According to PBEsol Born charges, the cell's unreacted Si-H bonds (2, held in place) around the step N-H* + MoO2Cl2 → N-MoO2Cl* + HCl on 2×1-reconstructed (100) face of silicon with each row consisting of identically oriented NH<sub>2</sub>–Si–Si–H dimers (cell area 1.2 nm²) (remark: not checked against measurements; rough, from few k-points) has a combined infrared band strength of their stretches prior to the step, for polarisation normal to the surface of 33 km/mol.